## silicon solute at the Σ9 (114)[1-10] coincidence-site-lattice symmetric tilt boundary in bcc tungsten, most stable interstitial site, one solute atom per 0.85 nm²
r2SCAN results
remark: this method missed its lab check
dopant or impurity segregation energy, bulk W substitutional site as zero (negative if trapped): -1.17 eV